First-principles data

Formula & Symmetry & Case & Method & Remark & Result \\
\hline
PdCuZnAl & P4mm & (110) surface, 8.6 Å film & HSE & - & work function 4.7 eV \\
Co2Ir & P-6m2, hexagonal & (11-20)-oriented surface, 3.9 Å thick film & HSE & not the ground state; doubtful: the run may have ended in a false, metastable or unconverged electronic or spin state & net magnetic moment 1.5 μB per atom \\
Hg2MgSSe2 & Cmc21, orthorhombic & (010)-oriented surface, 7.3 Å thick film & r²SCAN+D3(BJ)-ATM & - & surface energy 0.4 J/m² \\
BiClO2Sr & P21/m, monoclinic & - & GGA-PBEsol & - & bulk modulus 41 GPa \\
MgSc2Sn2 & P4/mbm, tetragonal & neutral vacant magnesium site, cell size N_atoms = 30 & r²SCAN & - & mean outward shift of the defect site's first shell of neighbours -0.240 Å; largest shift of a host atom 0.382 Å \\
AlGa5Sb6 & Pmm2, orthorhombic & neutral oxygen in an interstitial position, cell size N_atoms = 24 & r²SCAN+D4 & - & theoretical widest gap near the Fermi level 0.536 eV; theoretical gap between filled and empty levels 0.536 eV \\
W4Mn3Cr5Ge2Si2 & Fmm2 & - & r²SCAN+rVV10 & - & net magnetic moment 0.7 μB per atom \\
Au3Ca2Pd2 & C2/m, monoclinic & - & GGA-PBEsol & - & elastic Debye temperature 210.4 K \\
AsIn3P2 & C2, monoclinic & - & r²SCAN & - & theoretical smallest direct gap 0.695 eV \\
La2O6VZn & R-3, rhombohedral & - & HSE & - & theoretical gap between filled and empty levels 2.770 eV; largest spin moment on one atom 0.835 μB \\
Ge2O8TaY & I-4m2, tetragonal & neutral vacant germanium site (site 2 of 2), cell size N_atoms = 36 & SCAN & - & net spin moment of the cell 4 μB; largest spin moment on one atom 0.695 μB \\
ordered W0.25Mo0.75C & Pmn21, orthorhombic & - & PET-OMAD-S (machine-learned potential) & - & bulk modulus 335 GPa \\
germanium disulphide (GeS2) & P42/nmc, tetragonal & germanium-site tantalum, sublattice concentration 1/8 & TASK & doubtful & net spin moment of the cell 0.102 μB; largest spin moment on one atom 0.070 μB \\
Ba2HfMoO6 & Fm-3m, cubic & barium-site potassium, sublattice concentration 1/8 & GGA-PBEsol & doubtful & substitution energy 1.5 eV \\
AuBaMg2Pt & I4mm, tetragonal & (100)-oriented surface, 8.7 Å thick film & HSEsol & - & work function 3.2 eV \\
HfMoSi & P31m & W substituting for Mo, 1 in 9 & HSE & - & substitution energy 0.4 eV \\
ordered Sn0.125Si0.875C & C2, monoclinic & carbon-site nitrogen (site 1 of 4), sublattice concentration 1/24 & r²SCAN & - & lattice constant a 9.908 Å; lattice constant b 4.436 Å; lattice constant c 8.846 Å; mean distance from the doped site to its 4 nearest neighbours 1.933 Å; change in volume per atom -0.528 % \\
InS2Sc & R-3m, rhombohedral & (11-20)-oriented surface, 7.4 Å thick film & HSE & - & ionization potential 5.1 eV \\
BC2LaY & I4mm, tetragonal & neutral lanthanum antisite on the yttrium site, 25-atom simulation cell, with respect to the elemental phases & optB88-vdW & doubtful: it includes the strain energy of another functional's geometry & formation energy 0.3 eV \\
Cd6S5Se & R3, rhombohedral & cadmium-site indium (site 1 of 4), sublattice concentration 1/12 & OFR2 & - & theoretical widest gap near the Fermi level 0.892 eV; theoretical gap between filled and empty levels 0.000 eV \\
FeAsTe & P21/c & (110) surface, 8.2 Å film & EV93 & - & work function 4.3 eV \\
ordered LaGa0.5Al2.5 & Amm2, orthorhombic & - & HSE12s & - & theoretical band gap 0.0 eV \\
CoK5O2Se & P4/mmm, tetragonal & selenium-site arsenic, sublattice concentration 1/4 & HSE & doubtful: the result may owe much to the strain of another method's geometry & theoretical widest gap near the Fermi level 1.605 eV; theoretical gap between filled and empty levels 0.321 eV \\
Sr3PtPd8 & C2/m & - & r²SCAN & - & lattice constant a 9.473 Å; lattice constant b 5.468 Å; lattice constant c 9.483 Å \\
Al5Co2Ni3 & C2/m, monoclinic & - & PBEsol+SOC & - & theoretical band gap 0.0 eV \\
MgAl2Se4 & P-42m & In substituting for Al, 1 in 8 & r²SCAN+SOC & doubtful: it includes the strain energy of another functional's geometry & substitution energy 0.8 eV \\
Ga2Pt2Zn & - & (100)-oriented film, ~14 Å thick, indexed on the ordered crystal's axes, outermost Ga replaced by In & HISS & - & work function 4.8 eV \\
BiCs2Li & Cmcm, orthorhombic & neutral vacant lithium site, 32-atom simulation cell, with respect to the elemental phases & r²SCAN+rVV10 & - & formation energy 1.5 eV \\
ordered PdNiGe1.25Si0.75 & Pm, monoclinic & nickel-site copper (next to 5 Ge, 3 Ni, 1 Pd and 1 Si), sublattice concentration 1/8 & BEEF-vdW & doubtful: it includes the strain energy of another functional's geometry & substitution energy 1.0 eV \\
ordered Sr1.5Ca0.5RhAgN & Fmmm, orthorhombic & - & MACE-MPA-0 (machine-learned potential) & - & bulk modulus 51 GPa \\
AlIn5P6 & Pmm2, orthorhombic & neutral aluminum antisite on the indium site (site 3 of 3), 24-atom simulation cell, with respect to the elemental phases & r²SCAN & - & formation energy -0.6 eV \\
Cr2VW & Fm-3m, cubic & - & r²SCAN & - & lattice constant a 5.915 Å; density 10.87 g/cm³; mean distance to the nearest neighbour 2.561 Å; shortest distance between two atoms 2.561 Å \\